Simulation summary

clean GaP(001)-2×4 with mixed dimers, reaction PH3(g) → PH2* + H* (dissociative adsorption; PH2 goes to the Ga atom and H to the P atom) at the two atoms of one dimer (bare Ga and bare P), 2.36 nm² cell by r2SCAN+rVV10 => Bader charge of the reacting Ga atom at the transition state 0.46 e, Bader charge of the reacting H atom at the transition state 0.04 e
GaN(10-10) with coadsorbed OH (one on each surface Ga) and H (one on each surface N), etch step *Ga + *OH + HCl(g) + H2O(g) → *Ga-Cl + H2O(g) + H2O(g) (HCl turning OH into H2O, with H2O as the proton's relay), 0.99 nm² supercell by r2SCAN+rVV10 (remark: charges from the smooth valence density) => Bader charge of the reacting Ga atom at the transition state 1.66 e, Bader charge of the reacting Cl atom at the transition state -0.67 e
(01-12) GaF3 at the fivefold site, ligand transfer F* + BCl3 → Cl* + BFCl2, which hands Cl to a top Ga atom (originally bonded to 5 F), surface unit cell of 2.01 nm² by r2SCAN+rVV10 (remark: the saddle may be that of another motion) => Bader charge of the reacting Ga atom at the transition state 2.12 e, Bader charge of the reacting F atom at the transition state -0.85 e, Bader charge of the reacting B atom at the transition state 2.26 e, Bader charge of the reacting Cl atom at the transition state -0.59 e
otherwise adsorbate-free Al0.25Ga0.75N(10-10) surface, reaction NH3(g) + CH3* → NH2* + CH4(g) (exchange with a surface group; the molecule's H atom bonds to the surface group's C atom, and the rest of the molecule stays on the surface) at a surface Ga atom, next to an H-covered N atom, in-plane cell area 1.29 nm² by r2SCAN+rVV10 (remark: one random arrangement of the alloy; the saddle covers only a later part of the step) => Bader charge of the reacting Ga atom at the transition state 1.70 e, Bader charge of the reacting C atom at the transition state -0.44 e, Bader charge of the reacting N atom at the transition state -1.25 e, Bader charge of the reacting H atom at the transition state 0.37 e
hydroxylated β-Ga2O3(010), with 5.8 terminal OH and 5.8 bridging OH per nm², reaction O-H* + O-GaEt2* → (O)2GaEt* + C2H6 (later ligand exchange; following O-H* + GaEt3 → O-GaEt2* + C2H6; the grafted Ga is bonded to one O and one OH of the surface), 1.37 nm² cell by r2SCAN+rVV10 => Bader charge of the reacting Ga atom at the transition state 1.69 e, Bader charge of the reacting C atom at the transition state -0.40 e
H-passivated GaN(0001), except at the reaction site, reaction CH3* + H* → CH4(g) (recombinative desorption) at two neighbouring top atoms (Al-CH3 and Ga-H), 0.75 ML H coverage, 1.05 nm² surface cell by r2SCAN+rVV10 => Bader charge of the reacting Ga atom at the transition state 0.87 e, Bader charge of the reacting Al atom at the transition state 2.48 e, Bader charge of the reacting H atom at the transition state 0.07 e, Bader charge of the reacting C atom at the transition state -0.60 e
otherwise adsorbate-free Al0.5Ga0.5N(10-10) surface, reaction NH3(g) + CH3* → NH2* + CH4(g) (exchange with a surface group; the molecule's H atom bonds to the surface group's C atom, and the rest of the molecule stays on the surface) at a surface Ga atom, next to an H-covered N atom, in-plane cell area 1.27 nm² by r2SCAN+rVV10 (remark: one random arrangement of the alloy; the saddle covers only a later part of the step) => Bader charge of the reacting Ga atom at the transition state 1.70 e, Bader charge of the reacting C atom at the transition state -0.43 e, Bader charge of the reacting N atom at the transition state -1.26 e, Bader charge of the reacting H atom at the transition state 0.37 e
adsorbate-free GaN(10-10), reaction In (adatom) + Ga (top layer) → In (top layer) + Ga (adatom) (an adatom's exchange into the top layer), surface cell area 1.32 nm² by r2SCAN+rVV10 => Bader charge of the reacting Ga atom at the transition state 0.80 e, Bader charge of the reacting In atom at the transition state 0.84 e
otherwise adsorbate-free GaAs(110) surface, reaction CH3* + H* → CH4(g) (recombinative desorption) at two top atoms that surface each other across a trough (Ga-CH3 and As-H), surface cell area 1.35 nm² by r2SCAN+rVV10 => Bader charge of the reacting Ga atom at the transition state 0.83 e, Bader charge of the reacting As atom at the transition state -0.62 e, Bader charge of the reacting H atom at the transition state 0.14 e, Bader charge of the reacting C atom at the transition state -0.46 e